DFT results

DFT (r2SCAN) run on Sr2Pd2Cu15 in R-3m finished: magnitude of the Pd quadrupole coupling constant = 64.2 MHz, highest ν_NQR(Pd) = 19.3 MHz
DFT (r2SCAN) run on CaLaMg10 in Pmmm, orthorhombic finished: magnitude of the La quadrupole coupling constant = 7.48 MHz, highest ν_NQR(La) = 1.57 MHz
r2SCAN+rVV10 run on KNaPb2Cl6 in R3, rhombohedral finished: magnitude of the Na quadrupole coupling constant = 0.429 MHz, highest ν_NQR(Na) = 0.215 MHz
r2SCAN+U run on RbCeCu2F8 in I422, tetragonal finished: magnitude of the Cu quadrupole coupling constant = 63.0 MHz, highest ν_NQR(Cu) = 31.5 MHz, Vzz(F) = 9.47 ×10²¹ V/m², EFG asymmetry parameter η at the F site = 0.27
DFT (r2SCAN) run on Hf2TiZn5 in I4/mmm, tetragonal finished: magnitude of the Ti quadrupole coupling constant = 18.7 MHz, highest ν_NQR(Ti) = 4.00 MHz
r2SCAN+rVV10 run on VMoSe4 in P-6m2 finished: magnitude of the Mo quadrupole coupling constant = 3.87 MHz, highest ν_NQR(Mo) = 1.16 MHz
DFT (r2SCAN) run on ZrRu2 in Fd-3m, cubic finished: magnitude of the Ru quadrupole coupling constant = 51.8 MHz, highest ν_NQR(Ru) = 15.6 MHz
DFT (r2SCAN) run on KNaSmTaO5 in P4/nmm, tetragonal finished: magnitude of the Na quadrupole coupling constant = 1.81 MHz, highest ν_NQR(Na) = 0.907 MHz, Vzz(Ta) = 23.7 ×10²¹ V/m², EFG asymmetry parameter η at the Ta site = 0.00, magnitude of the Ta quadrupole coupling constant = 1820 MHz, highest ν_NQR(Ta) = 390 MHz
DFT (r2SCAN) run on GdLuCu2Ge2 in P3m1, trigonal finished: magnitude of the Lu quadrupole coupling constant = 177 MHz, highest ν_NQR(Lu) = 38.0 MHz
DFT (r2SCAN) run on BiTiRuO6 in P312, trigonal finished: magnitude of the Ti quadrupole coupling constant = 6.00 MHz, highest ν_NQR(Ti) = 1.28 MHz, Vzz(Ru) = 1.09 ×10²¹ V/m², EFG asymmetry parameter η at the Ru site = 0.09, magnitude of the Ru quadrupole coupling constant = 12.1 MHz, highest ν_NQR(Ru) = 3.62 MHz
r2SCAN+rVV10 run on Cs3Na3CdBr8 in R-3m, rhombohedral finished: magnitude of the Na quadrupole coupling constant = 0.752 MHz, highest ν_NQR(Na) = 0.376 MHz, Vzz(Cd) = 1.38 ×10²¹ V/m², EFG asymmetry parameter η at the Cd site = 0.00
r2SCAN+rVV10 run on Tl3POS3 in P63 finished: magnitude of the O quadrupole coupling constant = 5.05 MHz, highest ν_NQR(O) = 1.52 MHz, Vzz(S) = 15.2 ×10²¹ V/m², EFG asymmetry parameter η at the S site = 0.14, magnitude of the S quadrupole coupling constant = 25.5 MHz, highest ν_NQR(S) = 12.8 MHz
r2SCAN+rVV10 run on CsKGeS3 in C2/m, monoclinic finished: magnitude of the K quadrupole coupling constant = 1.36 MHz, highest ν_NQR(K) = 0.697 MHz, Vzz(Ge) = -9.45 ×10²¹ V/m², EFG asymmetry parameter η at the Ge site = 0.83, magnitude of the Ge quadrupole coupling constant = 44.8 MHz, highest ν_NQR(Ge) = 7.03 MHz
DFT (r2SCAN) run on PbCd2ZnF8 in P2/m, monoclinic finished: magnitude of the Zn quadrupole coupling constant = 4.25 MHz, highest ν_NQR(Zn) = 1.21 MHz
r2SCAN+rVV10 run on Dy4BIBr4 in C2/m, monoclinic finished: magnitude of the I quadrupole coupling constant = 304 MHz, highest ν_NQR(I) = 83.7 MHz
r2SCAN+rVV10 run on C15H16AlN3O in P-1 finished: magnitude of the O quadrupole coupling constant = 9.14 MHz, highest ν_NQR(O) = 2.74 MHz
r2SCAN+U run on CaMnP2O7 in P-1 finished: magnitude of the Mn quadrupole coupling constant = 14.4 MHz, highest ν_NQR(Mn) = 4.25 MHz
DFT (r2SCAN) run on Na2Sc2Sb2O in I4/mmm, tetragonal finished: magnitude of the Sc quadrupole coupling constant = 14.8 MHz, highest ν_NQR(Sc) = 3.01 MHz, Vzz(Sb) = -0.87 ×10²¹ V/m², EFG asymmetry parameter η at the Sb site = 0.00, magnitude of the Sb quadrupole coupling constant = 11.4 MHz, highest ν_NQR(Sb) = 3.41 MHz
DFT (r2SCAN) run on Rh5Ga2As in Pbam, orthorhombic finished: magnitude of the As quadrupole coupling constant = 75.3 MHz, highest ν_NQR(As) = 37.6 MHz
DFT (r2SCAN) run on EuMg(CO3)2 in R-3 finished: magnitude of the Mg quadrupole coupling constant = 0.128 MHz, highest ν_NQR(Mg) = 0.038 MHz, Vzz(C) = 3.02 ×10²¹ V/m², EFG asymmetry parameter η at the C site = 0.00, Vzz(O) = 12.3 ×10²¹ V/m², EFG asymmetry parameter η at the O site = 0.95
DFT (r2SCAN) run on lithium tetrafluoroantimonate in P213, cubic finished: magnitude of the Sb quadrupole coupling constant = 474 MHz, highest ν_NQR(Sb) = 142 MHz
r2SCAN+rVV10 run on TlTmCdCl6 in P-31c, trigonal finished: magnitude of the Cl quadrupole coupling constant = 10.9 MHz, highest ν_NQR(Cl) = 5.76 MHz
DFT (r2SCAN) run on Nb4GaAlC2 in P-6m2, hexagonal finished: magnitude of the Al quadrupole coupling constant = 14.8 MHz, highest ν_NQR(Al) = 4.43 MHz, Vzz(C) = 0.13 ×10²¹ V/m², EFG asymmetry parameter η at the C site = 0.00
DFT (r2SCAN) run on Ca2Cu4GeSi in P-3m1, trigonal finished: magnitude of the Ge quadrupole coupling constant = 24.3 MHz, highest ν_NQR(Ge) = 4.04 MHz, Vzz(Si) = 1.94 ×10²¹ V/m², EFG asymmetry parameter η at the Si site = 0.00